Calculated properties

monoclinic zirconium oxide, Ge–N complex (GeZr–NO), charge +1, on the O site with 3 Zr at 2.05 to 2.16 Å, atom: N with 1 O at 1.49 Å, 1 Ge at 1.88 Å and 2 Zr at 2.26 to 2.44 Å, part of the defect
functional: r2SCAN ΔSCF
remark: such values missed their lab check
core-level N 1s binding-energy shift (relative to N on O's site at charge -1): 3.46 eV
initial-state part of the N 1s shift (relative to N on O's site at charge -1): 3.15 eV
final-state (screening) part of the N 1s shift (relative to N on O's site at charge -1): 0.31 eV

bare Pd(111), N atom (in H6NSi3; bonded to 3 Si, and to Pd of the surface) of reacted trisilylamine (split into H6NSi3 (on Pd) and 3 × H (on Pd)), coverage 0.95 per nm²
functional: RPBE ΔSCF on r2SCAN+rVV10 geometries
remark: not checked against measurements; other products may be lower
core-level N 1s binding-energy shift (relative to N bonded to 3 Si in gaseous SiH3(NSi2H6), after adding the adsorbate-free surface's work function): -1.67 eV

Si3N4 with an overlayer of SiO2, N atom (bonded to 3 Si at 1.67 to 1.79 Å; 3.3 Å from the defect's centre; 4.1 Å into the amorphous Si3N4 from the interface) at a Si dangling bond (backed by three N) with B in place of the Si (charge 0; 6.6 Å into the amorphous Si3N4 from the interface) in a stack
functional: PBEsol ΔSCF on HSE06 geometries
remark: atoms' shifts narrowly missed their lab check; one small model of the interface
core-level N 1s binding-energy shift (relative to the mean line inside the amorphous Si3N4 without the defect): -0.15 eV
initial-state part of the N 1s shift (relative to the mean line inside the amorphous Si3N4 without the defect): -0.23 eV
final-state (screening) part of the N 1s shift (relative to the mean line inside the amorphous Si3N4 without the defect): 0.08 eV

Si3N4(10-10) (β phase, NH2: 4.5 nm⁻², NH: 4.5 nm⁻²), N atom (bonded to 2 C and Hf; one of 4 alike) of intact adsorbed Hf(NMe2)4, coverage 0.76 per nm²
functional: r2SCAN ΔSCF on r2SCAN+rVV10 geometries
remark: not checked against measurements
core-level N 1s binding-energy shift (relative to N bonded to 2 C and Hf in gaseous Hf(NMe2)4): -2.09 eV
initial-state part of the N 1s shift (relative to N bonded to 2 C and Hf in gaseous Hf(NMe2)4): -1.33 eV
final-state (screening) part of the N 1s shift (relative to N bonded to 2 C and Hf in gaseous Hf(NMe2)4): -0.76 eV

pristine C54 TiSi2(001), N atom (in C9H17N2Zr; bonded to 2 C and Zr, and to Ti of the surface) of reacted ZrCp(NMe2)3 (split into C9H17N2Zr (on Si and Ti) and C2H6N (on Ti)), coverage 0.64 per nm²
functional: r2SCAN ΔSCF on r2SCAN+rVV10 geometries
remark: not checked against measurements; the thin slab distorts; the surface is metastable, as it has a lower form; other products may be lower
core-level N 1s binding-energy shift (relative to N bonded to 2 C and Zr in gaseous ZrCp(NMe2)3, a mean over 3 such atoms, after adding the adsorbate-free surface's work function): -0.65 eV
initial-state part of the N 1s shift (relative to N bonded to 2 C and Zr in gaseous ZrCp(NMe2)3, a mean over 3 such atoms, after adding the adsorbate-free surface's work function): 1.31 eV
final-state (screening) part of the N 1s shift (relative to N bonded to 2 C and Zr in gaseous ZrCp(NMe2)3, a mean over 3 such atoms, after adding the adsorbate-free surface's work function): -1.96 eV

monoclinic ZrO2(010) slab contacted on both sides by TiN(001), with a surplus of 5.5 O atoms nm⁻², N atom (bonded to 1 C at 1.32 Å and 5 Ti at 2.26 to 2.46 Å; bonded to the added C; in the electrode's outer plane) at interstitial C (1.3 Å outside the electrode's outer plane) in a stack
functional: r2SCAN ΔSCF
remark: atoms' shifts narrowly missed their lab check; one small model of the interface
core-level N 1s binding-energy shift (relative to the same atom without the defect): 1.78 eV

bare amorphous InGaZnO4, N atom (in C10H30N5Ta; bonded to 2 C and Ta; one of 3 alike) of reacted Ta(NMe2)5 (split into C8H24N4Ta (on Ga and O) and C2H6N (on Ga)), coverage 0.86 per nm²
functional: HSE06 ΔSCF on r2SCAN+rVV10 geometries
remark: not checked against measurements; one small patch, and a learned potential made the glass; other products may be lower
core-level N 1s binding-energy shift (relative to N bonded to 2 C and Ta in gaseous Ta(NMe2)5, a mean over 5 such atoms): 0.99 eV

amorphous HfO2 with 6.7 F atoms/nm², N atom (bonded to H and 2 C, and to Hf of the surface; donating an H bond to F) of intact adsorbed HNMe2, coverage 0.84 per nm²
functional: HSE06 ΔSCF on r2SCAN+rVV10 geometries
remark: not checked against measurements; one small patch, and a learned potential made the glass; the surface is metastable, as it has a lower form; a bond of the surface opens
core-level N 1s binding-energy shift (relative to N bonded to H and 2 C in gaseous HNMe2): 0.98 eV

Al2O3-covered Al0.25Ga0.75N(0001), N atom (bonded to 2 Al at 1.89 to 1.90 Å and 2 Ga at 1.96 to 1.97 Å; 3.2 Å from the defect's centre; 4.1 Å into the Al0.25Ga0.75N from the interface at the Ga face (0001) of Al0.25Ga0.75N) at an N vacancy (charge 0; spin moment 1 μB; 4.0 Å into the Al0.25Ga0.75N from the interface at the Ga face (0001) of Al0.25Ga0.75N) in a stack
functional: HSE06 ΔSCF
remark: atoms' shifts narrowly missed their lab check; one small model of the interface; the glass has partly ordered; the mean of any spin-split line
core-level N 1s binding-energy shift (relative to the mean line inside the Al0.25Ga0.75N without the defect): -0.30 eV

pseudomorphic Al0.25Ga0.75N/GaN(0001), N atom (bonded to 1 Al at 1.92 Å and 3 Ga at 1.94 to 1.97 Å; 3.2 Å from the defect's centre; 1.0 Å into the Al0.25Ga0.75N from the interface at the Ga face (0001) of GaN) at an N vacancy (charge +1; 1.6 Å into the GaN from the interface at the Ga face (0001) of GaN) in a stack
functional: r2SCAN ΔSCF on HSE06 geometries
remark: atoms' shifts narrowly missed their lab check; one small model of the interface; the alloy is an ordered stand-in
core-level N 1s binding-energy shift (relative to the same atom without the defect): 0.36 eV

Ru(0001) fully covered with fcc-site H, N atom (in C12H31MoN4, which has no bond to the surface; bonded to C and Mo; one of 2 alike) of reacted Mo(NtBu)2(NMe2)2 (turned into C12H31MoN4 (with H from the slab, with no bond to the surface)), coverage 0.63 per nm²
functional: RPBE ΔSCF on r2SCAN+rVV10 geometries
remark: not checked against measurements; other products may be lower; a charge-transfer final state, so the main line may lie higher
core-level N 1s binding-energy shift (relative to N bonded to C and Mo in gaseous Mo(NtBu)2(NMe2)2, after adding the adsorbate-free surface's work function): 0.47 eV

wurtzite gallium(III) nitride, Ca–Sn complex (CaGa–SnGa), charge 0, atom: N with 2 Ga at 1.91 Å, 1 Sn at 2.00 Å and 1 Ca at 2.26 Å, 2.0 Å from the defect
functional: PBEsol ΔSCF on r2SCAN geometries
remark: such values missed their lab check
core-level N 1s binding-energy shift (relative to the perfect crystal): -0.36 eV

silanol-terminated SiO2 (α-cristobalite, (101) face) with 4.9 single ≡Si–OH sites per nm², N atom (in C8H19HfN2; bonded to 2 C and Hf; accepting an H bond from O) of the adsorbed product of the step O-Hf(NEt2)3* → O-Hf(NEt2)(NEtCHMe)* + HNEt2 (earlier: Hf(NEt2)4 binds at O-H and loses NEt2 as HNEt2), coverage 0.61 per nm²
functional: HSE06 ΔSCF on r2SCAN+rVV10 geometries
remark: not checked against measurements; the product may have lower forms
core-level N 1s binding-energy shift (relative to N bonded to 2 C and Hf in gaseous Hf(NEt2)4): 0.40 eV